Calculated properties

When Cs2Cd2O3 in P21/c is calculated with DFT-r2SCAN, the calculated smallest direct band-gap energy E_g,dir is 1.27 eV.
We ran r2SCAN+U on NaAc2WO6 in R-3 and found that its modulus of the W atomic spin moment with SO coupling is 0.41 Bohr magnetons and its total spin moment (SOC included) is 0.95 μB per formula unit.
When K4Br3Cl in Pm-3m is calculated with r2SCAN+rVV10 shifted to the HSE06 gap, the absorption threshold for vertical transitions at α = 10 μm⁻¹ is 6.60 eV, the 589 nm absorption coefficient due to k-conserving transitions is 0.00 per μm and the ideal solar cell efficiency η (thickness L = 0.5 μm, direct absorption) is 0.0 %.
We ran r2SCAN + spin-orbit coupling on NaPdPSe4 in I4/mcm and found that its energy separation of the spin-split valence bands is 0.00 meV, its linear-in-k valence-band spin-splitting parameter is 0.00 eV Å, its conduction band spin-splitting energy is 0.00 meV and its spin-splitting parameter α of the conduction band is 0.00 eV Å.
When Pt2Cu5 in C2/m is calculated with DFT-r2SCAN, the average net Bader charge per Pt atom is -0.57 e and the average net Bader charge per Cu atom is 0.23 e.
We ran r2SCAN+rVV10 on GeSi2H in P-3m1 and found that its E_hull is 44 meV per atom, its atomization energy per atom is 3.96 eV/atom and its ρ_calc is 2.91 g/cc.
When LaNiIrGa2 in I-4m2 is calculated with DFT-r2SCAN, the main component V_zz of the EFG tensor at La is -12.0 ×10²¹ V/m², the EFG asymmetry parameter η at the La site is 0.00, the magnitude of the La quadrupole coupling constant is 59.8 MHz, the highest NQR transition frequency for La is 12.8 MHz, the main component V_zz of the EFG tensor at Ni is -2.14 ×10²¹ V/m² and the EFG asymmetry parameter η at the Ni site is 0.00.
When MoCoRu2 in P4/mmm is calculated with DFT-r2SCAN, the real part of the dielectric constant at a wavelength of 633 nm is -12 and the Im(ε) at 633 nm is 52.
When La2MgAu4Ge3 in P-4m2 is calculated with DFT-r2SCAN, the average net Bader charge per La atom is 1.63 e, the average net Bader charge per Mg atom is 1.56 e, the average net Bader charge per Au atom is -1.14 e and the average net Bader charge per Ge atom is -0.08 e.
When Rb2Sc2SnS6 in C2/m is calculated with r2SCAN+rVV10, the m_e* along a is 0.48 m_e, the b-axis electron effective mass is 0.50 m_e and the effective mass of electrons along the ab-plane normal is 11 m_e.
When In5Pb3 in P4/mmm is calculated with DFT-r2SCAN, the absorptive part of the interband relative permittivity at 0.5 eV is 117, the absorptive part of the interband relative permittivity at 0.75 eV is 80, the absorptive part of the interband relative permittivity at 1 eV is 52, the absorptive part of the interband relative permittivity at 1.25 eV is 33, the absorptive part of the interband relative permittivity at 1.5 eV is 27 and the absorptive part of the interband relative permittivity at 2 eV is 20.
We ran DFT-r2SCAN on Ti3MoC3 in Cmcm and found that its shear modulus is 158 GPa, its elastic modulus is 391 GPa, its negative ratio of transverse to axial strain is 0.23, its ρ_calc is 5.81 g/cc, its bulk modulus is 246 GPa and its A^U is 0.06.
We ran DFT-r2SCAN on SrHf2F10 in C2/c and found that its E_hull is 24 meV per atom, its atomization energy per atom is 5.91 eV/atom, its ρ_calc is 5.55 g/cc and its formation energy per atom including spin-orbit coupling is -4.116 eV/atom.
When zinc azide (Zn(N3)2) in P2_1/c is calculated with r2SCAN+rVV10, the main component V_zz of the EFG tensor at Zn is 3.59 ×10²¹ V/m², the EFG asymmetry parameter η at the Zn site is 0.56, the magnitude of the Zn quadrupole coupling constant is 10.6 MHz and the highest NQR transition frequency for Zn is 3.01 MHz.
We ran DFT-r2SCAN on Ca2LaIn9 in P4/mmm and found that its plasma frequency ω_p is 5.64 eV, its square root of the mean-square Fermi velocity is 8.28 ×10⁵ m/s, its ρ_0λ product is 13.6 ×10⁻¹⁶ Ω m², its minimum unscreened plasma frequency is 5.33 eV, its largest principal plasma frequency is 5.79 eV and its ρ_0λ along the best axis is 13.2 ×10⁻¹⁶ Ω m².
When La6SiP2S3 in C2/m is calculated with r2SCAN+rVV10, the number of 5d electrons per lanthanum atom in filled states is 2.0, the number of 4f electrons per lanthanum atom in filled states is 0.2, the normalized first moment of the occupied La 4f projected density of states about E_F is -2.26 eV, the number of 3p electrons per silicon atom in filled states is 3.0, the normalized first moment of the occupied Si 3p projected density of states about E_F is -1.21 eV and the number of 3p electrons per phosphorus atom in filled states is 3.8.